DFT results

At the r²SCAN level, a substitutional gold atom complexed with lithium in an interstitial position in diamond cubic silicon [#227] (-2 charge state, C_3v configuration) shows a defect bond length d_Li-Au from a single-k-point calculation in the 64-site supercell of 2.404 Å and a net spin magnetic moment of 0 μB.